First-principles data

* Ga4PtRu3 (R-3m, no. 166), Si substitutional on Ga (14-fold site), 1-in-16 replacement: r2SCAN+SOC (remark: doubtful: it includes the strain energy of another functional's geometry) substitution energy -0.52 eV